Computed values

At the PBEsol level, a neutral Ba interstitial in Ba2SrPd9 in C2/m (36-atom cell, from the pure elements) shows an energy of formation of 1.6 eV.